CdNi₇ in Fm3̄m by DFT (PBEsol) -> enthalpy of formation 0.11 eV per atom
Co₆NiSi₂Ta₂ in P3m1 by DFT (PBEsol) -> enthalpy of formation -0.29 eV per atom
La₄P₂SbSe in P2/m by r2SCAN meta-GGA -> enthalpy of formation -1.89 eV per atom
Al₆NbZr in Amm2 by HSE06 hybrid DFT (remark: doubtful: it includes the strain energy of another functional's geometry) -> enthalpy of formation -0.41 eV per atom